Calculated properties

Task: estimate the PBEsol result for NiCu₂Zn in P4/mmm (uniaxial strain ∥ [001]: -3%).
Answer: near-Fermi-level density of states (DOS, window half-width ≈ 0.2 eV) 0.280 states/eV per atom, average band velocity magnitude at EF 6.550 10⁵ m/s, ΔE vs. the undeformed cell 3.919 meV atom⁻¹ and uniaxial stress (tension positive) -3.432 GPa

Q: What does r2SCAN+rVV10 give for ScGeSbTe₄ in R3m (remark: doubtful)?
A: The near-Fermi-level density of states (DOS, window half-width ≈ 0.2 eV) is 0.053 states/eV per atom.

Task: estimate the PBE result for VN in P63/mmc.
Answer: near-Fermi-level density of states (DOS, window half-width ≈ 0.2 eV) 0.503 states/eV per atom and average band velocity magnitude at EF 2.718 10⁵ m/s

Task: estimate the revPBE result for orthorhombic CoSb₂.
Answer: near-Fermi-level density of states (DOS, window half-width ≈ 0.2 eV) 0.304 states/eV per atom

Measurements on Fe (Im-3m) find a shear modulus of 81.6 GPa (293 K). Measurements on Fe (ferrite, Im-3m) find a Young's modulus of 206 GPa.
Task: estimate the r2SCAN result for hcp Fe in P63/mmc.
Answer: near-Fermi-level density of states (DOS, window half-width ≈ 0.2 eV) 1.149 states/eV per atom, average band velocity magnitude at EF 3.752 10⁵ m/s, shear modulus (VRH average) 202.0 GPa, modulus of elasticity (Hill average) 501.7 GPa and total energy with respect to the body-centered cubic phase 659.6 meV atom⁻¹

Q: What does revTPSS give for ordered Ge₀.₂₅Si₀.₇₅ in R3̄m?
A: The near-Fermi-level density of states (DOS, window half-width ≈ 0.2 eV) is 0.442 states/eV per atom and the average band velocity magnitude at EF is 8.488 10⁵ m/s.

Q: What does r2SCAN give for a 2D sheet of TiSSe (+1.2% in-plane uniaxial strain perpendicular to the shortest lattice vector)?
A: The near-Fermi-level density of states (DOS, window half-width ≈ 0.2 eV) is 0.177 states/eV per atom, the ΔE vs. the undeformed cell is 0.989 meV atom⁻¹ and the uniaxial stress (tension positive) is 0.873 N/m.

Q: What does AM05 give for LiOs2CuO6 in R32?
A: The near-Fermi-level density of states (DOS, window half-width ≈ 0.2 eV) is 0.616 states/eV per atom.

Q: What does WC give for HfIr₂NiSi₄ in Pm?
A: The near-Fermi-level density of states (DOS, window half-width ≈ 0.2 eV) is 0.512 states/eV per atom.

Task: estimate the PBEsol result for IrPdSi₂ in P2₁/m.
Answer: near-Fermi-level density of states (DOS, window half-width ≈ 0.2 eV) 0.236 states/eV per atom

Task: estimate the r2SCAN result for ordered Hf₀.₅Zr₀.₅VSi₂ in Pmm2 (in the HfZrTi₂Si₄ lattice).
Answer: near-Fermi-level density of states (DOS, window half-width ≈ 0.2 eV) 0.457 states/eV per atom

Q: What does PBE+D3 give for MgSnSb2 in Ima2?
A: The near-Fermi-level density of states (DOS, window half-width ≈ 0.2 eV) is 0.461 states/eV per atom.

In the lab, unstrained BiFeO3 (R3c) shows an ordered moment of 3.75 μB (for Fe).
Task: estimate the WC result for BiFeO₃ in R3c ((0001) plane strained biaxially by -0.5%) (remark: not the ground state).
Answer: near-Fermi-level density of states (DOS, window half-width ≈ 0.2 eV) 0.605 states/eV per atom, spin polarisation near the Fermi level -63.93 % and largest single-site spin moment (m_max) 2.702 μ_B

Q: What does PBEsol give for Ti3P2S3 in P-62m (-1.5% biaxial strain in the (0001) plane)?
A: The near-Fermi-level density of states (DOS, window half-width ≈ 0.2 eV) is 0.326 states/eV per atom, the ΔE vs. the undeformed cell is 8.469 meV atom⁻¹ and the mean in-plane normal stress in the tension-positive convention is -5.062 GPa.

Q: What does vdW-DF-C09 give for WSnS₃Se in P3m1 (+2% (0001) biaxial strain, out-of-plane dimension fixed)?
A: The near-Fermi-level density of states (DOS, window half-width ≈ 0.2 eV) is 0.264 states/eV per atom.

Task: estimate the vdW-DF2 result for W₅Mo₂ in Fmmm ([010] axis strained by +3.6%, remaining dimensions unchanged).
Answer: near-Fermi-level density of states (DOS, window half-width ≈ 0.2 eV) 0.570 states/eV per atom